Sn on Mo's site at the 1/2⟨111⟩ 71° mixed dislocation in Mo in Im-3m (Burgers vector 1/2⟨111⟩, line along ⟨111⟩, glide plane (110), one defect per 8.1 Å of line) was studied in GGA-PBEsol (remark: the same calculation in r2SCAN missed its lab check in other metals), where its binding energy to the dislocation (positive = attractive) equals 0.89 eV.
Pd on Rh's site at the 1/2⟨110⟩ edge dislocation in Rh in Fm-3m (Burgers vector 1/2⟨110⟩, line along ⟨112⟩, glide plane (111), one defect per 9.3 Å of line) was studied in GGA-PBEsol (remark: the same calculation in r2SCAN missed its lab check in other metals), where its binding energy to the dislocation (positive = attractive) equals 0.23 eV.
Copper replacing tungsten at the 71-degree mixed (1/2)⟨111⟩ dislocation in W in Im-3m (slip vector 1/2⟨111⟩ on (110), line sense along ⟨111⟩, one defect per 8.2 Å of dislocation length) was studied in r2SCAN on PBEsol geometries (remark: this method missed its lab check), where its binding energy to the dislocation (positive = attractive) equals 1.35 eV.
Substitutional Pb on the Si site at the 90° Shockley partial dislocation in Si in Fd-3m (Burgers vector 1/6⟨112⟩, line along ⟨110⟩, glide plane (111), core structure: glide set, with the double-period reconstruction, one defect per 15.4 Å of line) was studied in dielectric-dependent r2SCAN hybrid on r2SCAN geometries (remark: the same calculation in r2SCAN missed its lab check), where its defect–dislocation interaction energy at defect charge q = 0, with attraction counted as positive equals 0.63 eV.
Within HSE06 on r2SCAN geometries, substitutional Zn on the Ge site at the 30° Shockley partial dislocation in Ge in Fd-3m (Burgers vector 1/6⟨112⟩, line along ⟨110⟩, glide plane (111), core structure: glide set, with its core atoms paired along the line, one defect per 16.1 Å of line) (remark: the same calculation in r2SCAN missed its lab check in Si; an electronic state is unsure) is found to have a segregation energy to the dislocation with E_F at VBM + 0.11 eV, sign chosen so that positive means attraction of 0.69 eV and a segregation energy to the dislocation with E_F at VBM + 0.61 eV, sign chosen so that positive means attraction of 0.41 eV.
Within r²SCAN, the C vacancy at the threading edge (a-type) dislocation in SiC in P6_3mc (4H polytype, b = 1/3⟨11-20⟩, line direction [0001], slip plane (1-100), lowest-energy core found, defect spacing 10.1 Å along the line) (remark: this method missed its lab check in Si; may not be converged with the cell's size; a better reconstructed core would probably bind less) is found to have a segregation energy to the dislocation with E_F at VBM + 0.69 eV, sign chosen so that positive means attraction of 4.12 eV and a segregation energy to the dislocation with E_F at VBM + 1.38 eV, sign chosen so that positive means attraction of 5.32 eV.
Within r2SCAN on PBEsol geometries, Mn_Ru at the prismatic ⟨a⟩ edge dislocation in Ru in P6_3/mmc (Burgers vector b = 1/3⟨11-20⟩, dislocation line ∥ [0001], glide plane (1-100), defect spacing along the line 8.5 Å) (remark: this method missed its lab check in other metals) is found to have a binding energy to the dislocation (positive = attractive) of 0.41 eV.
Si on Ga's site at the As core of the 30° Shockley partial in GaAs in F-43m (Burgers vector 1/6⟨112⟩, line along ⟨110⟩, glide plane (111), core structure: glide set, with its core atoms paired along the line, one defect per 16.0 Å of line) was studied in r²SCAN (remark: this method missed its lab check in Si; includes the potential of a charged line, which depends on the cell), where its defect–dislocation interaction energy at defect charge q = +1, with attraction counted as positive equals 0.07 eV.
Within GGA-PBEsol, Ge_Cu at the 60° 1/2⟨110⟩ dislocation in Cu in Fm-3m (slip vector 1/2⟨110⟩ on (111), line sense along ⟨110⟩, one defect per 7.6 Å of dislocation length) (remark: the same calculation in r2SCAN missed its lab check) is found to have a binding energy to the dislocation (positive = attractive) of 0.16 eV.
Within RPBE on PBEsol geometries, substitutional Os on the Ir site at the 1/2⟨110⟩ edge dislocation in Ir in Fm-3m (slip vector 1/2⟨110⟩ on (111), line sense along ⟨112⟩, one defect per 9.4 Å of dislocation length) (remark: the same calculation in r2SCAN missed its lab check in other metals) is found to have a binding energy to the dislocation (positive = attractive) of 0.03 eV.
Within HSE06 on r2SCAN geometries, In substituting for Ga at a c-type threading screw dislocation (TSD) in GaN in P6_3mc (Burgers vector b = [0001], ξ ∥ [0001], most stable core structure found, defect spacing of 10.4 Å along the dislocation line) (remark: the same calculation in r2SCAN missed its lab check in Si) is found to have a segregation energy to the dislocation with E_F at VBM + 1.36 eV, sign chosen so that positive means attraction of 0.65 eV and a segregation energy to the dislocation with E_F at VBM + 3.07 eV, sign chosen so that positive means attraction of 0.65 eV.
Within r²SCAN, Al-site Si at an a+c mixed threading dislocation (TMD) in AlN in P6_3mc (b = (1/3)⟨11-23⟩, u = [0001], gliding on (1-100), lowest-energy core of those found, linear defect density 1/(10.0 Å)) (remark: this method missed its lab check in Si; may not be converged with the cell's size) is found to have a defect–dislocation interaction energy at defect charge q = +1, with attraction counted as positive of 0.64 eV.
Substitutional Zn on the Al site at the 1/2⟨110⟩ edge dislocation in Al in Fm-3m (slip vector 1/2⟨110⟩ on (111), line sense along ⟨112⟩, one defect per 9.8 Å of dislocation length) was studied in r2SCAN on PBEsol geometries (remark: this method missed its lab check), where its binding energy to the dislocation (positive = attractive) equals 0.10 eV.
Hydrogen interstitial at the P-core 90-degree Shockley partial in InP in F-43m (Burgers vector 1/6⟨112⟩, line along ⟨110⟩, glide plane (111), core structure: glide set, with the double-period reconstruction, one defect per 16.7 Å of line) was studied in HSE06 on r2SCAN geometries (remark: the same calculation in r2SCAN missed its lab check in Si; includes the potential of a charged line, which depends on the cell), where its segregation energy to the dislocation with E_F at VBM + 0.55 eV, sign chosen so that positive means attraction equals 0.31 eV and its segregation energy to the dislocation with E_F at VBM + 1.35 eV, sign chosen so that positive means attraction equals 1.84 eV.